r2SCAN+U+rVV10 shifted to the HSE06 gap run on orthorhombic TlFeBr3 (Pnma, No. 62) finished: refractive index at long wavelengths = 2.14, electronic permittivity = 4.60, refractive index at 589 nm = 2.22, birefringence at long wavelengths = 0.028, birefringence at 589 nm = 0.032, Abbe number = 19
r2SCAN+rVV10 shifted to the HSE06 gap run on Na5AgAs2 (P63/mmc) finished: refractive index at long wavelengths = 2.70, electronic permittivity = 7.28, refractive index at 589 nm = 3.54, birefringence at long wavelengths = 0.579, birefringence at 589 nm = 1.965, onset of direct absorption at 1 per μm = 1.50 eV
r2SCAN+rVV10 shifted to the HSE06 gap run on monoclinic C8H2O4F4·2H2O (P21/c, No. 14) finished: refractive index at long wavelengths = 1.68, electronic permittivity = 2.83, refractive index at 589 nm = 1.73, birefringence at long wavelengths = 0.274, birefringence at 589 nm = 0.313, Abbe number = 21
r2SCAN shifted to the HSE06 gap with spin–orbit coupling run on tetragonal Fr2ZnF4 (I4/mmm, No. 139) finished: refractive index at long wavelengths = 1.61, electronic permittivity = 2.60, refractive index at 589 nm = 1.63, birefringence at long wavelengths = 0.004, birefringence at 589 nm = 0.004, Abbe number = 69
r2SCAN shifted to the HSE06 gap run on orthorhombic LiGe2N3 (Cmc21, No. 36) finished: refractive index at long wavelengths = 2.12, electronic permittivity = 4.50, refractive index at 589 nm = 2.17, birefringence at long wavelengths = 0.028, birefringence at 589 nm = 0.031, Abbe number = 33
r2SCAN+rVV10 shifted to the HSE06 gap run on monoclinic Na2PaSb2Se6 (C2/m, No. 12) finished: refractive index at long wavelengths = 2.87, electronic permittivity = 8.24, refractive index at 589 nm = 3.20, birefringence at long wavelengths = 0.413, birefringence at 589 nm = 0.605, onset of direct absorption at 1 per μm = 1.75 eV
r2SCAN+rVV10 shifted to the HSE06 gap run on monoclinic BaTeSe (Cc, No. 9) finished: refractive index at long wavelengths = 2.91, electronic permittivity = 8.45, refractive index at 589 nm = 2.65, birefringence at long wavelengths = 1.404, birefringence at 589 nm = 1.411, onset of direct absorption at 1 per μm = 1.31 eV
r2SCAN shifted to the HSE06 gap run on tetragonal Na2CuPS4 (I-4, No. 82) finished: refractive index at long wavelengths = 2.21, electronic permittivity = 4.88, refractive index at 589 nm = 2.32, birefringence at long wavelengths = 0.088, birefringence at 589 nm = 0.099, Abbe number = 15
r2SCAN+U+rVV10 shifted to the HSE06 gap run on Tl2MnBr4 (P21/m) finished: refractive index at long wavelengths = 2.04, electronic permittivity = 4.18, refractive index at 589 nm = 2.12, birefringence at long wavelengths = 0.098, birefringence at 589 nm = 0.113, Abbe number = 19
r2SCAN+rVV10 shifted to the HSE06 gap run on trigonal NaLiPaCl6 (P-31c, No. 163) finished: refractive index at long wavelengths = 1.70, electronic permittivity = 2.87, refractive index at 589 nm = 1.72, birefringence at long wavelengths = 0.021, birefringence at 589 nm = 0.023, Abbe number = 46
r2SCAN+rVV10 shifted to the HSE06 gap run on K2Bi8Se13 (C2/m) finished: refractive index at long wavelengths = 3.58, electronic permittivity = 12.8, refractive index at 589 nm = 4.83, birefringence at long wavelengths = 0.313, birefringence at 589 nm = 0.994, onset of direct absorption at 1 per μm = 1.66 eV
r2SCAN shifted to the HSE06 gap run on CuAlCl4 (P-42c) finished: refractive index at long wavelengths = 1.71, electronic permittivity = 2.91, refractive index at 589 nm = 1.73, birefringence at long wavelengths = 0.007, birefringence at 589 nm = 0.009, Abbe number = 44
r2SCAN+rVV10 shifted to the HSE06 gap run on trigonal Li2SrCaSb2 (P-3m1, No. 164) finished: refractive index at long wavelengths = 2.95, electronic permittivity = 8.70, refractive index at 589 nm = 3.57, birefringence at long wavelengths = 0.150, birefringence at 589 nm = 0.066, onset of direct absorption at 1 per μm = 1.68 eV
r2SCAN+U shifted to the HSE06 gap run on orthorhombic AgCoPaO4 (Imma, No. 74) finished: refractive index at long wavelengths = 2.14, electronic permittivity = 4.59, refractive index at 589 nm = 2.22, birefringence at long wavelengths = 0.170, birefringence at 589 nm = 0.190, Abbe number = 20
r2SCAN+rVV10 shifted to the HSE06 gap run on trigonal PbErInCl6 (P-31c, No. 163) finished: refractive index at long wavelengths = 1.90, electronic permittivity = 3.62, refractive index at 589 nm = 1.96, birefringence at long wavelengths = 0.049, birefringence at 589 nm = 0.052, Abbe number = 20
r2SCAN+rVV10 shifted to the HSE06 gap run on TlInGa2Br8 (I-4m2) finished: refractive index at long wavelengths = 1.94, electronic permittivity = 3.78, refractive index at 589 nm = 2.03, birefringence at long wavelengths = 0.002, birefringence at 589 nm = 0.023, Abbe number = 14